MACE-MPA-0 (machine-learned potential) run on Ga6Al2NAs7 in P3m1 finished: formation energy per atom = -0.3 eV per atom
MACE-MPA-0 (machine-learned potential) run on TiNbN2 in R-3m finished: formation energy per atom = -1.4 eV per atom
vdW-DF-C09 run on ordered Cd0.8Hg0.2S in No. 8 finished: formation energy per atom = -0.7 eV per atom
DFT (LDA) run on TaWMo2Te8 in P3m1 (remark: doubtful: it includes the strain energy of another functional's geometry) finished: formation energy per atom = -0.2 eV per atom
DFT (PBEsol) run on Mg6SnO7 in No. 166 finished: formation energy per atom = -2.4 eV per atom
DFT (LDA) run on PbTiTe3 in No. 160 finished: formation energy per atom = -0.5 eV per atom
PBE+D3(BJ) run on WVS3Te in Pmn21 finished: formation energy per atom = -0.7 eV per atom
PET-MAD-S 1.6 (machine-learned potential) run on CsScI4 in No. 65 finished: formation energy per atom = -1.6 eV per atom
DFT (PBE) run on Co5PdGe2Si in No. 38 (remark: doubtful: it includes the strain energy of another functional's geometry) finished: formation energy per atom = -0.2 eV per atom
vdW-DF-cx run on V6CN2 in P312 (remark: doubtful: it includes the strain energy of another functional's geometry) finished: formation energy per atom = -1.1 eV per atom
vdW-DF-cx run on Ba2SrZr3O9 in No. 25 (remark: doubtful: it includes the strain energy of another functional's geometry) finished: formation energy per atom = -3.7 eV per atom
SevenNet-l3i5+D3(BJ) (machine-learned potential) run on antifluorite rubidium sulphide finished: formation energy per atom = -1.1 eV per atom [measured: formation enthalpy = -361 kJ/mol (298 K)]
SCAN run on Pd4Al3Sn in No. 146 (remark: doubtful: it includes the strain energy of another functional's geometry) finished: formation energy per atom = -0.9 eV per atom
SCAN run on TaVSe5 in No. 10 (remark: doubtful: it includes the strain energy of another functional's geometry) finished: formation energy per atom = -0.4 eV per atom
SevenNet-l3i5 (machine-learned potential) run on GdCuPb in No. 194 finished: formation energy per atom = -0.4 eV per atom
PW91 run on TaNb2WC4 in No. 160 (remark: doubtful: it includes the strain energy of another functional's geometry) finished: formation energy per atom = -0.4 eV per atom